We ran r2SCAN+rVV10 on Na3O in P-3m1 and found that its width of the transparency window above the lowest plasmon is 0.00 eV, its hyperbolic bandwidth is 1.04 eV, its C* value in CIELAB colour space is 7, its lightness in CIE L*a*b* colour space is 70, its a* (CIE 1976 L*a*b*) is -3 and its b* value is -7.

We ran DFT (r2SCAN) on Ti2TaAu in Fm-3m and found that its crystal density is 11.80 g/cm^3 and its total DOS at the Fermi energy is 0.646 per eV per atom.

We ran r2SCAN+rVV10 on CsHgBi in Cmcm and found that its total magnetic moment per atom is 0.0 Bohr magnetons per atom.

When Sn2P2S6 in R-3 is calculated with r2SCAN+rVV10, the electron DOS mass is 4.25 m_e, the smallest principal value of the conduction-band effective mass tensor is 0.65 m_e, the energy separation to the next conduction band at the CBM is 0.99 eV, the hole density-of-states effective mass is 2.94 m_e, the minimum eigenvalue of the hole effective-mass tensor is 0.71 m_e and the largest principal effective mass of holes is 1.11 m_e.